We ran r2SCAN+SOC on the lithium bismuth sulfide Li3BiS4 (I-42m) and found that its mean electron mass is 0.78 electron masses.